DFT results

antifluorite potassium oxide(110) surface (Fm-3m), 4.5 Å film by PBE+D3(BJ) → ionization energy 2.29 eV
GaAlP2 (R3m), (11-20) surface, 5.8 Å film by DFT-PBEsol → ionization energy 5.56 eV
Mo2S3Se (P2/m), 2D sheet, 1 layer by HSE06@PBE (remark: doubtful) → ionization energy 5.65 eV
IGZO(11-20) surface (R3m), 6.6 Å film by DFT-r2SCAN → ionization energy 6.51 eV
Sr2TiSnO6(100) surface (I4/m), 5.6 Å film by DFT-PBEsol → ionization energy 5.52 eV
GaAl4Sb5(11-20) surface (R3m), 8.7 Å film by TPSS → ionization energy 4.84 eV
thortveitite-type magnesium pyroarsenate(110) surface, 5.2 Å film by DFT-PBE → ionization energy 7.64 eV
SiO2 (I41/amd), (100) surface, 7.0 Å film by DFT-PBEsol → ionization energy 7.16 eV; vs expt.: SiO2 (amorphous): ionisation energy = 9.4 eV
InGa2AsSb2(11-20) surface (P3m1), 4.3 Å film by PBE+D3(BJ) → ionization energy 4.87 eV
bromellite (beryllium oxide), (10-10) face, 4.7 Å film by HSE06@PBE → ionization energy 8.25 eV
aluminum nitride(10-10) surface, 10.8 Å film by DFT-PBEsol → ionization energy 5.73 eV; vs expt.: AlN (P63mc): ionisation energy = 9.5 eV (air-exposed epitaxial film, unchanged after sputter and anneal, synchrotron ARUPS)
bismuth telluride (R-3m), 2D sheet, 1 layer by HSE06@PBE → ionization energy 5.67 eV; vs expt.: Bi2Te3 (R-3m): ionisation energy = 5.3 eV (photoemission threshold)
alpha-germanium telluride(11-20) surface, 10.4 Å film by BLYP → ionization energy 4.48 eV
SnGeO4(100) surface (Cmmm), 12.9 Å film by DFT-PBEsol → ionization energy 7.99 eV
NaLiCl2 (P4/mmm), (110) surface, 13.4 Å film by DFT-PBE → ionization energy 6.70 eV
Al3BN4, 2D sheet by revPBE → ionization energy 5.41 eV